DFT results

Al(N(CH3)2)2(acac) adsorbed on Al-terminated Ni2Al3(10-11), acac: acetylacetonate by rev-vdW-DF2 → maximum C–O bond distance in the adsorbate 1.50 Å, maximum Al–N bond distance in the adsorbate 1.96 Å, maximum C–N bond distance in the adsorbate 1.49 Å